Within DFT-r2SCAN, RaPb2TeSe2 (space group P-3m1) is found to have a bulk elastic modulus of 42 GPa. A single copper impurity atom in rhombohedral ScTiCN (space group No. 160) was studied in DFT-r2SCAN, where its enthalpy of dissolution per Cu atom equals 1.16 eV, its enthalpy of solution of Cu at saturation equals 1.40 eV, its relaxation volume of the Cu solute equals 12.1 Å³ and its ΔH<sub>sol</sub>(saturation) − ΔH<sub>sol</sub>(elemental reference) equals 0.24 eV. The (010) surface of monoclinic Tl<sub>2</sub>Mg<sub>11</sub>Cd<sub>4</sub>Te<sub>16</sub> (space group No. 8) was studied in DFT-r2SCAN, where its γ<sub>surf</sub> equals 0.40 J/m2. Within DFT-PBEsol, monoclinic Th<sub>2</sub>Cr<sub>2</sub>C<sub>3</sub> (space group No. 12) is found to have an E<sub>form</sub> of -0.28 eV per atom. hexagonal CsFe<sub>4</sub>Al<sub>7</sub>O<sub>17</sub> (space group No. 194) was studied in r2SCAN+U, where its cell volume per atom equals 11.6 Å3/atom. Within r2SCAN+rVV10, tetragonal NbVO<sub>5</sub> (space group No. 85) (non-spin-polarized) is found to have a density of 4.12 g cm⁻³ and an energy of cohesion of 6.34 eV per atom. The (001) surface of monoclinic Cu<sub>2</sub>SiTe<sub>3</sub> (space group No. 9) was studied in DFT-r2SCAN (remark: may be polar), where its γ<sub>surf</sub> equals 0.39 J/m2. The (0001) surface of rhombohedral K<sub>8</sub>Bi<sub>7</sub>SbO<sub>24</sub> (space group No. 146) was studied in DFT-r2SCAN, where its γ<sub>surf</sub> equals 0.26 J/m2.